Crystal  Case  Functional  Remark  Result
pristine RuAl (110) facet  surface Ru atom (bonded to 6 Al and 4 Ru, and to Cl and Al of the adsorbate; 0.1 Å above the adsorbate-free surface's top heavy atom; one of 2 alike) beside intact adsorbed AlMeCl2, coverage 1.00 per nm²  RPBE ΔSCF on r²SCAN+rVV10 geometries  its lab check passed, but had no case like this; its calibration, in a metal, may not carry over; at best metastable, as a reacted form is lower  Ru 3d5/2 XPS peak position on a Fermi-referenced binding-energy scale calibrated with one measured line 278.83 eV
pristine Ru(0001)  surface Ru atom (bonded to 9 Ru, and to Ga of the adsorbate; level with the adsorbate-free surface's top heavy atom; one of 3 alike) beside the adsorbed product of the step GaMe3 → GaMe2* + Me*, coverage 0.99 per nm²  r²SCAN ΔSCF on r²SCAN+rVV10 geometries  its lab check passed, but had no case like this; the product may have lower forms  Ru 3d5/2 XPS peak position on a Fermi-referenced binding-energy scale calibrated with one measured line 279.66 eV; E$_{B}$(Ru 3d5/2) − E$_{B}$(substrate Ru 3d5/2) -0.33 eV; Ru 3d5/2 BE shift from the substrate line (initial-state part only) -0.28 eV; core-hole screening contribution to the Ru 3d5/2 BE shift relative to the substrate signal -0.05 eV
bare Ir(111)  Ru atom (in C14H17Ru; bonded to 6 C, and to 3 Ir of the surface) of reacted Ru(EtCp)2 (split into C14H17Ru (on Ir) and H (on Ir)), coverage 0.98 per nm²  PBEsol ΔSCF on r²SCAN+rVV10 geometries  its lab check passed, but had no case like this; its calibration, in a metal, may not carry over; other products may be lower; less sure for a transition metal in a compound  Ru 3d5/2 XPS peak position on a Fermi-referenced binding-energy scale calibrated with one measured line 279.89 eV